HSE06 run on a Ga vacancy near the interface of pseudomorphic Al0.25Ga0.75N on GaN(0001), 6.1 Å into the Al0.25Ga0.75N from interface 2, the N face, (000-1), of GaN against Al0.25Ga0.75N, at a site bonded to 4 N (remark: one site in one model; one charge is only metastable; the defect moves or rebonds away from this site; includes a wider rearrangement of the stack; not converged with the cell's size; this method missed its lab check) finished: vertical transition level relative to the valence band maximum of GaN, q = +4 → +3 = 0.70 eV, Franck-Condon relaxation energy in charge state +3 after the vertical transition from +4 = 0.72 eV, total mass-weighted displacement, +4/+3 = 1.9 amu^½ Å
HSE06 run on N vacancy in the interfacial region of pseudomorphic Al₀.₅Ga₀.₅N on GaN(0001), 6.0 Å from interface 1 into the Al₀.₅Ga₀.₅N facing the Ga-polar (0001) face of GaN, bonded to 2 Al plus 2 Ga (remark: one site in one model; one charge is only metastable; this method missed its lab check) finished: vertical transition level relative to the valence band maximum of GaN, q = +1 → 0 = 3.98 eV, Franck-Condon relaxation energy in charge state 0 after the vertical transition from +1 = 0.61 eV, vertical transition level relative to the valence band maximum of GaN, q = 0 → +1 = 2.63 eV, Franck-Condon relaxation energy in charge state +1 after the vertical transition from 0 = 0.74 eV, total mass-weighted displacement, +1/0 = 2.3 amu^½ Å
HSE06 run on an O vacancy near the interface of SiO2 on GaN(1-100), 2.3 Å into the amorphous SiO2 from interface 1, at a site bonded to 2 Si (remark: one site in one model; a metastable level; this method missed its lab check) finished: vertical transition level relative to the valence band maximum of GaN, q = +2 → +1 = 3.53 eV, Franck-Condon relaxation energy in charge state +1 after the vertical transition from +2 = 1.63 eV, vertical transition level relative to the valence band maximum of GaN, q = +1 → +2 = 0.39 eV, Franck-Condon relaxation energy in charge state +2 after the vertical transition from +1 = 1.51 eV, total mass-weighted displacement, +2/+1 = 2.6 amu^½ Å